First-principles data

DFT-PBEsol predicts that a tellurium dopant on an iodine site (TeI) (site 2 of 2) in EuLaI<sub>4</sub> (C2/c) (1 out of 16) (remark: doubtful) has an electronic density of states near the Fermi level (within about 0.4 eV) of 0.420 states/eV per atom and a spin polarization near the Fermi level of 60.61 %.

DFT-PBEsol gives a rhenium dopant on a zirconium site (ReZr) (12-fold site) in Zr<sub>5</sub>Te<sub>4</sub> (I4/m) (1 out of 15) an electronic density of states near the Fermi level (within about 0.4 eV) of 0.582 states/eV per atom.

DFT-r2SCAN gives a molybdenum dopant on a hafnium site (MoHf) in HfRhNiZn (I-4m2) (1 out of 8) an electronic density of states near the Fermi level (within about 0.4 eV) of 0.411 states/eV per atom.

vdW-DF-cx predicts that LaPdP (P6<sub>3</sub>/mmc) (remark: doubtful) has an electronic density of states near the Fermi level (within about 0.4 eV) of 0.381 states/eV per atom.

DFT-r2SCAN predicts that a chromium dopant on a magnesium site (CrMg) in hexagonal MgB<sub>2</sub> (1 out of 8) has an electronic density of states near the Fermi level (within about 0.4 eV) of 0.201 states/eV per atom, a spin polarization near the Fermi level of -1.49 %, a net spin magnetization integrated over the cell of 2.816 μB and a largest local spin magnetic moment μ<sub>spin</sub> of 2.577 μB.

DFT-r2SCAN predicts that neutral interstitial hydrogen (H<sub>i</sub>) in V<sub>13</sub>Cr<sub>3</sub> (Amm2) (32 atoms/cell) has an electronic density of states near the Fermi level (within about 0.4 eV) of 1.263 states/eV per atom.

HSE12s gives a bismuth dopant on a titanium site (BiTi) (site 3 of 3) in Hf<sub>2</sub>ZrTi<sub>3</sub>N<sub>6</sub> (Cm) (doped with 11.1% bismuth) (remark: doubtful: the cells may differ in a second way, such as a distortion that only some of them made, so their differences needn't come from the stated change) an electronic density of states near the Fermi level (within about 0.4 eV) of 0.215 states/eV per atom.

DFT-r2SCAN gives Sn<sub>2</sub>GeTe<sub>3</sub>Se (Cm) an electronic density of states near the Fermi level (within about 0.4 eV) of 0.366 states/eV per atom, a G<sub>H</sub> of 15.29 GPa, an E<sub>Hill</sub> of 40.13 GPa, an ω<sub>max</sub>(Γ) of the simulation cell of 183.0 cm-1, an energy of mixing ΔE<sub>mix</sub> (reference states: Sn<sub>2</sub>GeTe<sub>4</sub> and Sn<sub>2</sub>GeSe<sub>4</sub>, both in space group C2/m) of -0.725 meV atom⁻¹ and a VRH Poisson's ratio of 0.312.

DFT-PBEsol predicts that a silver dopant on a copper site (AgCu) in rhombohedral LaCuO<sub>3</sub> (1 out of 8) has an electronic density of states near the Fermi level (within about 0.4 eV) of 0.263 states/eV per atom.

DFT-PBEsol gives a neutral zinc-on-silver antisite (ZnAg) (next to 12 Ag, 1 Ca and 1 Zn) in CaAg<sub>11</sub>Zn (P-1) (26 atoms/cell) an electronic density of states near the Fermi level (within about 0.4 eV) of 0.322 states/eV per atom.

DFT-r2SCAN gives a chromium dopant on a tungsten site (CrW) in Ti<sub>3</sub>W<sub>3</sub>Al<sub>2</sub> (R32) (1 out of 12) an electronic density of states near the Fermi level (within about 0.4 eV) of 0.985 states/eV per atom.

r²SCAN+rVV10 gives a silver dopant on a rhodium site (AgRh) in skutterudite RhP<sub>3</sub> (1 out of 8) an electronic density of states near the Fermi level (within about 0.4 eV) of 0.176 states/eV per atom.